r²SCAN gives LuBiO3 (C2/c) a powder d of 0.00 pm/V and a largest d with pump and harmonic polarised alike of 0.00 pm/V.